First-principles data

Ga2Al3BAs6 in Cm / MACE-MPA-0 (machine-learned potential) / mean atomic volume 22 A^3/atom
Pt2ZnGe in P2_1/m, monoclinic / r²SCAN / lattice parameter a 5.475 Å / b-axis lattice constant 3.801 Å / c-axis length 6.469 Å / density 13.03 g cm⁻³ / mean nearest-neighbor separation 2.534 Å / mean nearest-neighbour (NN) distance of germanium for a coordination number of 6 2.524 Å
LaIrAl6 in P4/mmm, tetragonal, yttrium substitutional on lanthanum (YLa), 1/4 substitution / PET-OMAD-S (machine-learned potential) / substitution energy 0.0 eV
HfPdNiAl in P6_3mc, hexagonal, (11-20) surface, film thickness 10.4 Å / HSE06 / E_vac − E_F 4.4 eV